Calculated properties

stannite CuZn2InS4 (No. 121) by DFT (r2SCAN) => elastic constant (C11) 101 GPa, elastic constant (C12) 63.4 GPa, elastic constant (C13) 64.1 GPa, elastic constant (C33) 102 GPa, elastic constant (C44) 45.2 GPa, elastic constant (C66) 43.0 GPa
PdSb2F12 (P-1) by r2SCAN+rVV10 => elastic constant (C24) 6.1 GPa, elastic constant (C25) -0.3 GPa, elastic constant (C26) 2.0 GPa, elastic constant (C34) 3.9 GPa, elastic constant (C35) -3.1 GPa, elastic constant (C36) -3.1 GPa
CaBi2PdO6 (No. 146) by DFT (r2SCAN) => elastic constant (C15) -18.0 GPa
Rh2Sn (No. 62) by DFT (r2SCAN) => elastic constant (C11) 287 GPa, elastic constant (C12) 151 GPa, elastic constant (C13) 129 GPa, elastic constant (C22) 270 GPa, elastic constant (C23) 175 GPa, elastic constant (C33) 318 GPa
high-temperature hexagonal BaAl2O4 by DFT (r2SCAN) => elastic constant (C11) 146 GPa, elastic constant (C12) 65.9 GPa, elastic constant (C13) 51.0 GPa, elastic constant (C33) 225 GPa, elastic constant (C44) 28.5 GPa
La3PtAg2In3 (P-62m) by DFT (r2SCAN) => elastic constant (C11) 100 GPa, elastic constant (C12) 47.0 GPa, elastic constant (C13) 59.1 GPa, elastic constant (C33) 98.0 GPa, elastic constant (C44) 35.5 GPa
TiMo5 (No. 65) by DFT (r2SCAN) => elastic constant (C11) 365 GPa, elastic constant (C12) 210 GPa, elastic constant (C13) 149 GPa, elastic constant (C22) 368 GPa, elastic constant (C23) 151 GPa, elastic constant (C33) 434 GPa
Pr2Co15Al2 (No. 166) by DFT (r2SCAN) => elastic constant (C11) 237 GPa, elastic constant (C12) 116 GPa, elastic constant (C13) 87.7 GPa, elastic constant (C33) 252 GPa, elastic constant (C44) 37.3 GPa, elastic constant (C14) -9.8 GPa
C11H9ClCuN9 (No. 11) by r2SCAN+rVV10 => elastic constant (C44) 18.6 GPa, elastic constant (C55) 10.2 GPa, elastic constant (C66) 9.4 GPa, elastic constant (C15) -0.1 GPa, elastic constant (C25) -7.4 GPa, elastic constant (C35) -4.7 GPa
SrYPt2 (No. 31) by DFT (r2SCAN) => elastic constant (C44) 29.5 GPa, elastic constant (C55) 42.1 GPa, elastic constant (C66) 38.6 GPa
NiPdGa2 (No. 4) by DFT (r2SCAN) => elastic constant (C44) 59.6 GPa, elastic constant (C55) 56.6 GPa, elastic constant (C66) 56.9 GPa, elastic constant (C15) -4.6 GPa, elastic constant (C25) 2.4 GPa, elastic constant (C35) -6.3 GPa
C9H7AgN2 (No. 4) by r2SCAN+rVV10 => elastic constant (C11) 13.5 GPa, elastic constant (C12) 3.8 GPa, elastic constant (C13) 3.6 GPa, elastic constant (C22) 16.5 GPa, elastic constant (C23) 9.6 GPa, elastic constant (C33) 80.1 GPa
Ti6ZnSb (No. 200) by DFT (r2SCAN) => elastic constant (C11) 208 GPa, elastic constant (C12) 66.3 GPa, elastic constant (C44) 54.2 GPa
MnRhO4 (No. 14) by r2SCAN+U => elastic constant (C46) -51.9 GPa
Pt2AuGa4 (No. 12) by DFT (r2SCAN) => elastic constant (C46) 4.9 GPa
ZnZrNb2O8 (No. 3) by DFT (r2SCAN) => elastic constant (C11) 278 GPa, elastic constant (C12) 130 GPa, elastic constant (C13) 149 GPa, elastic constant (C22) 207 GPa, elastic constant (C23) 97.7 GPa, elastic constant (C33) 290 GPa
MoTe2 (No. 12) by r2SCAN+rVV10 => elastic constant (C46) -9.0 GPa
NaPr(SeO4)2 (P-1) by DFT (r2SCAN) => elastic constant (C44) 14.2 GPa, elastic constant (C55) 19.9 GPa, elastic constant (C66) 27.6 GPa, elastic constant (C14) -4.8 GPa, elastic constant (C15) -6.9 GPa, elastic constant (C16) 5.6 GPa
La2Ge2Bi (No. 65) by r2SCAN+rVV10 => elastic constant (C11) 113 GPa, elastic constant (C12) 41.6 GPa, elastic constant (C13) 41.6 GPa, elastic constant (C22) 107 GPa, elastic constant (C23) 39.2 GPa, elastic constant (C33) 116 GPa
RuC4O4F6 (No. 2) by r2SCAN+rVV10 => elastic constant (C44) 9.9 GPa, elastic constant (C55) 10.5 GPa, elastic constant (C66) 11.5 GPa, elastic constant (C14) -0.5 GPa, elastic constant (C15) 3.3 GPa, elastic constant (C16) 1.1 GPa
MgZnSe2 (No. 8) by r2SCAN+rVV10 => elastic constant (C44) 26.4 GPa, elastic constant (C55) 23.5 GPa, elastic constant (C66) 15.9 GPa, elastic constant (C15) 3.0 GPa, elastic constant (C25) 7.4 GPa, elastic constant (C35) -9.7 GPa
Sc5MnRh6 (Immm) by DFT (r2SCAN) => elastic constant (C11) 238 GPa, elastic constant (C12) 108 GPa, elastic constant (C13) 112 GPa, elastic constant (C22) 246 GPa, elastic constant (C23) 105 GPa, elastic constant (C33) 241 GPa
La2Ni2Ga (No. 15) by DFT (r2SCAN) => elastic constant (C11) 102 GPa, elastic constant (C12) 61.7 GPa, elastic constant (C13) 57.5 GPa, elastic constant (C22) 107 GPa, elastic constant (C23) 63.6 GPa, elastic constant (C33) 116 GPa
Ti(CO3)2 (No. 14) by DFT (r2SCAN) => elastic constant (C11) 166 GPa, elastic constant (C12) 19.7 GPa, elastic constant (C13) 14.1 GPa, elastic constant (C22) 144 GPa, elastic constant (C23) 34.1 GPa, elastic constant (C33) 28.5 GPa